First-principles data

DD-PBE0 on HSE06 geometries gives interstitial N in beta-Si3N4 [P63/m] (charge -2, spin 1/2, about C1 symmetry, nucleus: N with 3 Si at 1.76 to 1.83 Å, part of the defect and with the most spin) (remark: this charge is never the stable one) a ¹⁴N isotropic hyperfine coupling constant of 17.6 MHz, a dipolar hyperfine coupling T of ¹⁴N (A∥ = A<sub>iso</sub> + 2T) of 29.4 MHz, a quadrupolar coupling constant C<sub>Q</sub> for nitrogen-14 of 2.94 MHz and a N↑ − N↓ in the atom's Voronoi cell of 0.521 electrons.